First-principles data

formula	system	theory	remark	E<sub>t</sub> − E<sub>v</sub> (0/-1), a-Si<sub>3</sub>N<sub>4</sub> [eV]	(0/-1) charge transition level below the CBM of amorphous Si<sub>3</sub>N<sub>4</sub> [eV]	E<sub>t</sub> − E<sub>v</sub> (0/-1), a-SiO<sub>2</sub> [eV]	(0/-1) charge transition level below the CBM of amorphous SiO<sub>2</sub> [eV]
Si interstitial near the SiO<sub>2</sub>/Si<sub>3</sub>N<sub>4</sub> interface	2.3 Å into amorphous Si<sub>3</sub>N<sub>4</sub> from interface 1, bonded to 2 N at charge +2 and to 1 N + 3 Si at charge -2	HSE	one site in one model; includes a wider rearrangement of the stack; this method missed its lab check	3.03	1.41	5.45	2.02